Simulation summary

crystal & space group & theory & remark & result \\
\hline
PbRuO$_{3}$ & Pm$\bar{3}$m & PBE & - & mass per unit volume 9.353 g cm⁻³; average nearest-neighbor distance 2.157 Å; length of lattice vector a 3.984 Å; average of the 12 shortest interatomic distances from the Pb site 2.817 Å \\
Pb2CGe & P3m1 & PBEsol & - & mass per unit volume 8.440 g cm⁻³; average nearest-neighbor distance 2.445 Å; length of lattice vector a 4.038 Å; lattice parameter c 13.90 Å; Pb-site bond distance averaged over the first neighbor shell 2.479 Å \\
ordered InSe$_{0.75}$S$_{0.25}$ & P3m1 & PBE+D3(BJ) & doubtful & mass per unit volume 5.356 g cm⁻³; lattice parameter c 16.41 Å \\
SnBeS$_{2}$ & Cm & PBE+D3(BJ) & - & mass per unit volume 4.047 g cm⁻³; average nearest-neighbor distance 2.198 Å; length of lattice vector a 10.35 Å; lattice parameter b 3.576 Å; lattice parameter c 4.524 Å; angle between the a and c axes of the conventional cell 110.0 degrees \\